According to ωB97M-V/SMD//B3LYP-D4, the second transition state in the aqueous cleavage of the Si-C bond of SiF3-C2H5 (a cluster model of a low-k film, as made or after a plasma) by acid hydrolysis with H3O⁺ (3 further explicit waters, etchant at 1 mol/L, associative path; at this point: Si-O forms, Si-C breaks and 3 H transfers) has a Wiberg index of the scissile Si–C bond to the leaving group of 0.47, an intrinsic atomic orbital (IAO) charge on the Si center of 1.98 e and an IAO charge on the leaving C of -0.70 e.

At the ωB97M-V/SMD//B3LYP-D4 level, the aqueous intermediate for Si-C bond scission in the low-k SiCOH cluster model Si(OH)F2-CH3 by NH2O⁻ (3 further explicit waters, etchant at 1 mol/L, associative path; at this point: adduct) shows a Wiberg index of the scissile Si–C bond to the leaving group of 0.70, an intrinsic atomic orbital (IAO) charge on the Si center of 1.79 e and an IAO charge on the leaving C of -0.91 e.

According to ωB97M-V/SMD//B3LYP-D4, the first transition state in the aqueous oxidation of the Si-C bond of Si(OSiH3)2(OH)-CH3 (a cluster model of a low-k organosilicate) by H2SO5 (3 further explicit waters, etchant at 1 mol/L, its parts already together, multistep oxidation; at this point: Si-O forms and H transfer) has a Wiberg index of the scissile Si–C bond to the leaving group of 0.81, an intrinsic atomic orbital (IAO) charge on the Si center of 1.79 e, an IAO charge on the leaving C of -0.91 e and a Wiberg bond order of the Si–O bond being formed of 0.31.

According to ωB97M-V/SMD//B3LYP-D4, the intermediate in the aqueous oxidation of the Si-C bond of Si(OH)2F-CH2SiH3 (a cluster model of SiC or SiCO) by peracetic acid (3 further explicit waters, etchant at 1 mol/L, multistep oxidation; at this point: adduct) has a Wiberg index of the scissile Si–C bond to the leaving group of 0.73, an intrinsic atomic orbital (IAO) charge on the Si center of 1.82 e and an IAO charge on the leaving C of -1.12 e.